Simulation summary

* zincblende GaAs, Pd_Ga, charge 0, spin 3/2, about Td symmetry: PBEsol on HSE06 geometries (remark: the ground state is unsure) combined contribution of all arsenic atoms to the net spin magnetisation 1.75 electrons, combined contribution of all gallium atoms to the net spin magnetisation 0.51 electrons, combined contribution of all palladium atoms to the net spin magnetisation 0.74 electrons